DFT results

Compound; Space group; Case; Theory; Remark; Result; observed
AlGaBAs3; P3m1; +0.8% (0001) biaxial strain; HSE06@PBE; -; calculated smallest direct gap 0.764 eV; -
aluminum monophosphide; P63/mmc; -; SevenNet-l3i5 (machine-learned potential); doubtful: it relaxed to a cell whose proportions differ from the given one's by over 8%; energy relative to the zinc blende structure 242.1 meV/atom; -
BaCaMn2O6; P4/mmm; +1.5% biaxial strain in the (001) plane, other dimensions held; GGA-PBE; "not the ground state; doubtful"; "density of states within about 0.2 eV of the Fermi level 0.312 states/eV per atom; spin polarisation near the Fermi level 88.08 %"; -
diindium trisulfide; R-3m; +1% strain applied along the [1-100] axis; HSE06@PBE; -; calculated smallest direct gap 1.699 eV; unstrained In2S3 (β, I41/amd): smallest direct gap 2.03 eV (300 K, optical)
TaVCo4; F-43m; -; GGA-PBEsol; -; "density of states within about 0.2 eV of the Fermi level 1.749 states/eV per atom; spin polarisation near the Fermi level -2.64 %; largest spin moment on one atom 0.166 μB"; -
W3GeSi5; Imm2; +1.5% [100]/[001] shear strain; GGA-PBE; -; "mean distance to the nearest neighbour 2.602 Å; shortest distance from Ge to its first shell of neighbours 2.652 Å; longest distance from Ge to its first shell of neighbours 2.706 Å"; -
WHfO5; Pm; +4.5% (100) biaxial strain; GGA-PBEsol; -; longest distance from W to its first shell of neighbours 2.014 Å; -
MoSnS4; Cm; +1.6% strain applied along the [010] axis; PBE+D3(BJ); -; "lattice constant a 11.36 Å; lattice constant b 3.408 Å; lattice constant c 6.228 Å; density 4.801 g/cm³; mean distance to the nearest neighbour 2.441 Å; shortest distance from Mo to its first shell of neighbours 2.368 Å"; -